Computed values

Se5S in C2, No. 5
functional: r2SCAN+rVV10
net magnetization: 0.0 Bohr magnetons per atom

sodium copper tantalum sulfide NaCuTa2S4 in R3m, No. 160
functional: HSEsol
net magnetization: 0.0 Bohr magnetons per atom

Cu4Si4As4SeS3 in R3m, No. 160
functional: HSE
net magnetization: 0.0 Bohr magnetons per atom

Mg3Ru(SO4)4 in C2/m, No. 12
functional: HSE
net magnetization: 0.0 Bohr magnetons per atom

mercury aluminum sulfide HgAl2S4 in Pc, No. 7
functional: r2SCAN+rVV10
net magnetization: 0.0 Bohr magnetons per atom

intermetallic Mg7Pt8Tl in I4/mmm, No. 139
functional: r²SCAN
net magnetization: 0.0 Bohr magnetons per atom

lithium lutetium silver oxide LiLu2AgO4 in P-3m1, No. 164
functional: r2SCAN+rVV10
net magnetization: 0.0 Bohr magnetons per atom

SrSiN2 in P21/c, No. 14
functional: r2SCAN+rVV10
net magnetization: 0.0 Bohr magnetons per atom

lead vanadium oxide PbV2O7 in P21, No. 4
functional: r2SCAN+U
net magnetization: 0.0 Bohr magnetons per atom

Pa4N6Te in I4/mmm, No. 139
functional: r²SCAN
net magnetization: 0.0 Bohr magnetons per atom

intermetallic Hg3Tl in Cmcm, No. 63
functional: r²SCAN
net magnetization: 0.0 Bohr magnetons per atom

intermetallic Pt2Bi3 in R-3c, No. 167
functional: r²SCAN
net magnetization: 0.0 Bohr magnetons per atom

NdZnAsO in P63mc, No. 186
functional: r²SCAN
remark: 4f moments left out
net magnetization: 0.0 Bohr magnetons per atom

potassium sodium tin oxide KNaSn2O3 in P213, No. 198
functional: r2SCAN+rVV10
net magnetization: 0.0 Bohr magnetons per atom

SrMgPd in Pnma
functional: r²SCAN
net magnetization: 0.0 Bohr magnetons per atom

intermetallic FeCo11 in P-3m1, No. 164
functional: r²SCAN
net magnetization: 1.9 Bohr magnetons per atom

K2H2C(CO3) in Cmcm, No. 63
functional: r2SCAN+rVV10
net magnetization: 0.0 Bohr magnetons per atom

intermetallic RbCuAu4 in Cmmm, No. 65
functional: r²SCAN
net magnetization: 0.0 Bohr magnetons per atom

Lu2Ge2Se5 in P-3m1, No. 164
functional: r2SCAN+D4
net magnetization: 0.0 Bohr magnetons per atom

La3C12As2 in P-3m1
functional: r2SCAN+D4
net magnetization: 0.0 Bohr magnetons per atom

copper magnesium titanium oxide Cu2MgTiO4 in C2/m, No. 12
functional: HSE
net magnetization: 0.0 Bohr magnetons per atom

scandium indium selenide Sc2InSe in P63/mmc, No. 194
functional: r²SCAN
net magnetization: 0.0 Bohr magnetons per atom

Fe6CoAu2 in Immm
functional: r²SCAN
net magnetization: 2.2 Bohr magnetons per atom

calcium bismuth iodide Ca3BiI3 in Pm-3m, No. 221
functional: r2SCAN+rVV10
net magnetization: 0.0 Bohr magnetons per atom

Na2LiCaCuMo3O12 in Ibca, No. 73
functional: r²SCAN
net magnetization: 0.0 Bohr magnetons per atom

radium niobium oxide Ra5Nb10O19 in I4/mmm, No. 139
functional: r²SCAN
net magnetization: 0.0 Bohr magnetons per atom

BaLa5Te6 in P4/nmm
functional: r2SCAN+rVV10
net magnetization: 0.0 Bohr magnetons per atom

cesium tantalum antimonide CsTaSb2 in I4/mcm, No. 140
functional: r2SCAN+rVV10
net magnetization: 0.0 Bohr magnetons per atom

bismuth magnesium oxide Bi2Mg6O9 in P-1, No. 2
functional: r²SCAN
net magnetization: 0.0 Bohr magnetons per atom

BaSc3GeN2 in I4/mmm, No. 139
functional: r²SCAN
net magnetization: 0.1 Bohr magnetons per atom

calcium copper oxide CaCu2O4 in Pbcm, No. 57
functional: HSE
net magnetization: 0.0 Bohr magnetons per atom

Zr9Be8PbSi8Bi in P2/m, No. 10
functional: r²SCAN
net magnetization: 0.0 Bohr magnetons per atom